According to PBE+D3(BJ), ordered GaAs0.75P0.25 in P-43m has a bulk modulus of 71 GPa.